{"formula": "Ge3 N8 Si3", "sg": "P-6", "case": "neutral interstitial germanium, 28-atom simulation cell, with respect to the elemental phases", "xc": "PET-OMAD-S (machine-learned potential)", "E_f [eV]": 4.23}
{"formula": "C1 Hf1 N1 Ta1", "sg": "R3m", "case": "neutral hafnium-on-tantalum antisite, 28-atom simulation cell, with respect to the elemental phases", "xc": "r2SCAN", "remark": "doubtful: it includes the strain energy of another functional's geometry", "E_f [eV]": -1.33}
{"formula": "Al2 As1 Ga2 P3", "sg": "Amm2", "case": "neutral phosphorus-on-arsenic antisite, 32-atom simulation cell, with respect to the elemental phases", "xc": "rSCAN", "remark": "doubtful: it includes the strain energy of another functional's geometry", "E_f [eV]": -0.26}
{"formula": "Ge1 O8 Si1 Zn4", "sg": "I-4", "case": "neutral interstitial oxygen, 42-atom simulation cell, with respect to the elemental phases", "xc": "r2SCAN", "E_f [eV]": 2.05}
{"formula": "As1 Ga1", "sg": "P-3m1", "case": "neutral vacant gallium site, arsenic-rich, 36 atoms/cell", "xc": "PBE", "E_f [eV]": 1.29}
{"formula": "Cu2 Hf1 P2", "sg": "P-3m1", "case": "neutral vacant hafnium site, 30-atom simulation cell, with respect to the elemental phases", "xc": "r2SCAN", "E_f [eV]": 4.43}
{"formula": "Na1 O4 Re1", "sg": "C2/c", "case": "neutral hydrogen interstitial defect, 24-atom simulation cell, with respect to the elemental phases", "xc": "PET-OMat-S (machine-learned potential)", "E_f [eV]": 0.76}
{"formula": "EuGe2-type CaSi₂", "case": "neutral carbon interstitial defect, calcium-rich, 27 atoms/cell", "xc": "PBEsol", "E_f [eV]": 1.91}